First-principles data

Hf2Pd9Sn [P4/mmm], neutral Hf vacancy, 24-atom host supercell, chemical potentials taken from the elemental phases / HSE06 hybrid DFT (remark: doubtful: it includes the strain energy of another functional's geometry) / formation energy: 5.2 eV
GaAl5As6 [P2], neutral Al vacancy (site 3 of 3), 24-atom cell, from the pure elements / PET-MAD-S 1.6+D3(BJ) (machine-learned potential) / formation energy: 4.4 eV
Ag3In4Sn [P3m1], neutral N interstitial, 32-atom host supercell, chemical potentials taken from the elemental phases / r2SCAN meta-GGA / formation energy: 1.5 eV
Cl4Cs2O2U [C2/m], neutral O vacancy, 36-atom host supercell, chemical potentials taken from the elemental phases / HSE06 hybrid DFT (remark: doubtful: it includes the strain energy of another functional's geometry) / formation energy: 4.0 eV
AgF8GaNi2 [Cmmm], neutral F vacancy (2-fold site), 24-atom host supercell, chemical potentials taken from the elemental phases / r2SCAN meta-GGA / formation energy: 4.4 eV
Ag10BaZn2 [P-1], neutral Zn vacancy, 26-atom host supercell, chemical potentials taken from the elemental phases / DFT (PBEsol) / formation energy: 1.1 eV
La8AsP3Te4 [R-3m], neutral P interstitial, 32-atom cell, from the pure elements / SevenNet-0 (machine-learned potential) / formation energy: 0.8 eV
HfN6Nb2V3 [P3m1], neutral Hf antisite on the vanadium site (site 2 of 3), 48-atom host supercell, chemical potentials taken from the elemental phases / r2SCAN meta-GGA (remark: doubtful) / formation energy: -1.3 eV
TiVC [I-4m2], neutral C vacancy (next to 2 Ti and 4 V), 30-atom cell, from the pure elements / MS1 (remark: doubtful: it includes the strain energy of another functional's geometry) / formation energy: 2.3 eV
AlIn3Sb4 [C2], neutral Al vacancy, 48-atom host supercell, chemical potentials taken from the elemental phases / optB86b-vdW (remark: doubtful: it includes the strain energy of another functional's geometry) / formation energy: 1.9 eV
Sr2PtNi3Ge4 [P-4m2], neutral Ge vacancy (site 2 of 3), 30-atom cell, from the pure elements / r2SCAN meta-GGA (remark: doubtful) / formation energy: 1.9 eV
Ag3MnP2O8 [P-1], neutral P vacancy, 42-atom cell, from the pure elements / DFT (PBEsol) (remark: doubtful: the cell isn't fully relaxed) / formation energy: 8.8 eV
Cs3H2F [P-3m1], neutral F vacancy, 24-atom cell, from the pure elements / DFT (PBEsol) / formation energy: 5.8 eV
Al2C4Mo3Nb3 [P3m1], neutral Nb vacancy (site 1 of 3), 48-atom host supercell, chemical potentials taken from the elemental phases / HSE06 hybrid DFT (remark: doubtful: it includes the strain energy of another functional's geometry) / formation energy: 3.6 eV
MoPt7 [I4/mmm], neutral Pt vacancy (next to 12 Pt), 40-site supercell, μ_Pt at the Pt-rich limit / DFT (PBEsol) / formation energy: 1.3 eV
Ca2GeSi3Zn4 [P-4m2], neutral Zn vacancy (site 1 of 3), 30-atom host supercell, chemical potentials taken from the elemental phases / r2SCAN+D3(BJ) / formation energy: 1.2 eV
Ga8Mg3Sr3 [C2/m], neutral Mg antisite on the Sr site (site 1 of 2), 28-atom host supercell, chemical potentials taken from the elemental phases / rSCAN (remark: doubtful: it includes the strain energy of another functional's geometry) / formation energy: 2.0 eV
As3Sn3Y10 [P-62m], neutral As vacancy, 32-atom host supercell, chemical potentials taken from the elemental phases / DFT (PBEsol) / formation energy: 4.4 eV
CaCoIrSi2 [I-4m2], neutral Si vacancy, 25-atom host supercell, chemical potentials taken from the elemental phases / DFT-LDA (remark: doubtful: it includes the strain energy of another functional's geometry) / formation energy: 4.0 eV
HfSnSi2O8 [Cmmm], neutral Hf-on-Si antisite, 24-atom cell, from the pure elements / r2SCAN meta-GGA / formation energy: -2.4 eV
CN4Nb3Ti2 [P-6m2], neutral N antisite on the C site, 40-atom host supercell, chemical potentials taken from the elemental phases / r2SCAN meta-GGA / formation energy: -2.5 eV
BaAlSnH [P3m1], neutral H vacancy, 36-atom cell, from the pure elements / r2SCAN meta-GGA (remark: doubtful) / formation energy: 0.9 eV
Al4CuRu [P4/mmm], neutral Al antisite on the Cu site, +0.75% biaxial (001) strain, 24-atom supercell, elemental reference states / MS2 (remark: doubtful: it includes the strain energy of another functional's geometry) / formation energy: 0.7 eV
Al2O8SnW [Cm], neutral Al vacancy (site 2 of 2), 36-atom host supercell, chemical potentials taken from the elemental phases / DFT (PBEsol) / formation energy: 12.3 eV